Computed values

We ran r2SCAN meta-GGA on Ce-doped polar orthorhombic (Pca2_1) HfO<sub>2</sub> with Ce on 12.5% of cation sites, the dopants filling adjacent cation planes normal to the polar phase's c axis in turn (zero stress, Hf<sub>28</sub>Ce<sub>4</sub>O<sub>64</sub> supercell, single domain, axis 1 ∥ long axis, axis 3 ∥ P (fluorite reference)) (remark: not checked against measurements) and found that its elastic constant C<sub>11</sub> is 350 GPa, its elastic constant C<sub>22</sub> is 400 GPa, its elastic constant C<sub>33</sub> is 391 GPa, its elastic constant C<sub>23</sub> is 136 GPa, its elastic constant C<sub>13</sub> is 109 GPa and its elastic constant C<sub>12</sub> is 143 GPa.

When Ca and Hf co-doped wurtzite AlN (16.7% and 16.7% of cation sites, respectively) ((0001) film, +3% biaxial strain, one Al<sub>32</sub>Ca<sub>8</sub>Hf<sub>8</sub>N<sub>48</sub> SQS, single-domain) is calculated with r2SCAN meta-GGA (remark: not checked against measurements), the elastic constant C<sub>11</sub> is 243 GPa, the elastic constant C<sub>12</sub> is 107 GPa, the elastic constant C<sub>13</sub> is 105 GPa, the elastic constant C<sub>33</sub> is 173 GPa and the elastic constant C<sub>44</sub> is 99 GPa.

When Pca2₁ HfO<sub>2</sub> with 6.25% Gd on cation sites, compensated by vacancies on 1.56% of O sites (coherently strained (111) film, +2% biaxial, disorder represented by one Hf<sub>30</sub>Gd<sub>2</sub>O<sub>63</sub> quasirandom cell, single ferroelectric domain, 1-axis long, 3-axis parallel to the fluorite-referenced polarization) is calculated with r2SCAN meta-GGA (remark: not checked against measurements), the elastic constant C<sub>11</sub> is 247 GPa, the elastic constant C<sub>22</sub> is 364 GPa, the elastic constant C<sub>33</sub> is 364 GPa, the elastic constant C<sub>23</sub> is 104 GPa, the elastic constant C<sub>13</sub> is 57 GPa and the elastic constant C<sub>12</sub> is 85 GPa.

We ran r2SCAN meta-GGA on wurtzite GaN with Sb on 8.33% of the cation sites (stress-free, one quasi-random Ga44Sb4N48 cell, single domain) (remark: not checked against measurements) and found that its elastic constant C<sub>11</sub> is 299 GPa, its elastic constant C<sub>12</sub> is 112 GPa, its elastic constant C<sub>13</sub> is 99 GPa, its elastic constant C<sub>33</sub> is 349 GPa and its elastic constant C<sub>44</sub> is 86 GPa.

We ran DFT-LDA on wurtzite Al0.75Sc0.25N with La on 16.7% of the cation sites ((0001) film at -2% biaxial strain, one quasi-random Al28Sc12La8N48 cell, single domain) (remark: not checked against measurements) and found that its elastic constant C<sub>11</sub> is 214 GPa, its elastic constant C<sub>12</sub> is 138 GPa, its elastic constant C<sub>13</sub> is 123 GPa, its elastic constant C<sub>33</sub> is 243 GPa and its elastic constant C<sub>44</sub> is 50 GPa.

We ran DFT (PBEsol) on wurtzite AlN with Sc on 25% of the cation sites ((0001) film at -2% biaxial strain, one quasi-random Al36Sc12N48 cell, single domain) (remark: not checked against measurements) and found that its elastic constant C<sub>11</sub> is 333 GPa, its elastic constant C<sub>12</sub> is 162 GPa, its elastic constant C<sub>13</sub> is 132 GPa, its elastic constant C<sub>33</sub> is 278 GPa and its elastic constant C<sub>44</sub> is 85 GPa.

We ran HSE06 hybrid DFT on yttrium-doped wurtzite AlN, 16.7% of cation sites, column-ordered along the c direction (no applied stress or strain, Al<sub>40</sub>Y<sub>8</sub>N<sub>48</sub> cell, mono-domain) (remark: not checked against measurements) and found that its elastic constant C<sub>11</sub> is 323 GPa, its elastic constant C<sub>12</sub> is 146 GPa, its elastic constant C<sub>13</sub> is 112 GPa, its elastic constant C<sub>33</sub> is 318 GPa and its elastic constant C<sub>44</sub> is 102 GPa.

We ran HSE06 hybrid DFT on Mg and Ge co-doped wurtzite GaN (25% and 25% of cation sites, respectively) (cell and ions relaxed to zero stress, one Ga<sub>24</sub>Mg<sub>12</sub>Ge<sub>12</sub>N<sub>48</sub> SQS cell, single ferroelectric domain) (remark: not checked against measurements) and found that its elastic constant C<sub>11</sub> is 317 GPa, its elastic constant C<sub>12</sub> is 119 GPa, its elastic constant C<sub>13</sub> is 93 GPa, its elastic constant C<sub>33</sub> is 332 GPa and its elastic constant C<sub>44</sub> is 91 GPa.

When Pca2₁ Hf<sub>0.5</sub>Zr<sub>0.5</sub>O<sub>2</sub> with 3.12% Mn on cation sites, compensated by vacancies on 1.56% of O sites (at zero stress, single quasirandom Zr<sub>16</sub>Hf<sub>15</sub>MnO<sub>63</sub> supercell without domain walls, tensor axes: 1 long axis, 3 along P (P = 0 in fluorite)) is calculated with HSE06 hybrid DFT (remark: not checked against measurements), the elastic constant C<sub>11</sub> is 352 GPa, the elastic constant C<sub>22</sub> is 397 GPa, the elastic constant C<sub>33</sub> is 398 GPa, the elastic constant C<sub>23</sub> is 130 GPa, the elastic constant C<sub>13</sub> is 104 GPa and the elastic constant C<sub>12</sub> is 135 GPa.

We ran r2SCAN meta-GGA on Pca2₁ Hf<sub>0.5</sub>Zr<sub>0.5</sub>O<sub>2</sub> with 3.12% Mg on cation sites, compensated by vacancies on 1.56% of O sites (coherently strained (001) film, -2% biaxial, disorder represented by one Zr<sub>16</sub>Hf<sub>15</sub>MgO<sub>63</sub> quasirandom cell, single ferroelectric domain, 1-axis long, 3-axis parallel to the fluorite-referenced polarization) (remark: not checked against measurements) and found that its elastic constant C<sub>11</sub> is 429 GPa, its elastic constant C<sub>22</sub> is 401 GPa, its elastic constant C<sub>33</sub> is 422 GPa, its elastic constant C<sub>23</sub> is 150 GPa, its elastic constant C<sub>13</sub> is 133 GPa and its elastic constant C<sub>12</sub> is 189 GPa.

When wurtzite AlN with 50% Sc on the cation sublattice, the Sc atoms occupying only every other basal plane (no applied stress or strain, Al<sub>24</sub>Sc<sub>24</sub>N<sub>48</sub> cell, mono-domain) is calculated with DFT (PBEsol), the elastic constant C<sub>11</sub> is 269 GPa, the elastic constant C<sub>12</sub> is 127 GPa, the elastic constant C<sub>13</sub> is 133 GPa, the elastic constant C<sub>33</sub> is 170 GPa and the elastic constant C<sub>44</sub> is 74 GPa.

We ran r2SCAN+rVV10 on In-substituted wurtzite AlN (33.3% cation-site substitution) ((0001) film, -2% biaxial strain, one Al<sub>32</sub>In<sub>16</sub>N<sub>48</sub> SQS, single-domain) (remark: not checked against measurements) and found that its elastic constant C<sub>11</sub> is 355 GPa, its elastic constant C<sub>12</sub> is 155 GPa, its elastic constant C<sub>13</sub> is 111 GPa, its elastic constant C<sub>33</sub> is 379 GPa and its elastic constant C<sub>44</sub> is 83 GPa.

When HfO<sub>2</sub>, polar orthorhombic Pca21 structure, O sublattice 3.12% vacant with no charge compensation (film orientation: (111), biaxial strain: +2%, cell: Hf<sub>32</sub>O<sub>62</sub>, single domain, long axis: 1, polarization direction (fluorite reference): 3) is calculated with r2SCAN meta-GGA (remark: not checked against measurements), the elastic constant C<sub>11</sub> is 302 GPa, the elastic constant C<sub>22</sub> is 380 GPa, the elastic constant C<sub>33</sub> is 368 GPa, the elastic constant C<sub>23</sub> is 111 GPa, the elastic constant C<sub>13</sub> is 75 GPa and the elastic constant C<sub>12</sub> is 105 GPa.

When Cr-substituted wurtzite AlN (4.17% cation-site substitution) (cell and ions relaxed to zero stress, one Al<sub>46</sub>Cr<sub>2</sub>N<sub>48</sub> SQS cell, single ferroelectric domain) is calculated with r2SCAN+rVV10 (remark: not checked against measurements), the elastic constant C<sub>11</sub> is 375 GPa, the elastic constant C<sub>12</sub> is 165 GPa, the elastic constant C<sub>13</sub> is 114 GPa, the elastic constant C<sub>33</sub> is 358 GPa and the elastic constant C<sub>44</sub> is 119 GPa.